Fe7Ni3 in P4/mmm, tetragonal
functional: r²SCAN
net spin moment: 2.2 μB per atom
experimental value: Fe0.7Ni0.3 (alloy, fcc, Fm-3m): saturation moment per atom = 1.16 μB (powder, 5 K, 5 μm single-crystal particles, magnetization curve extrapolation)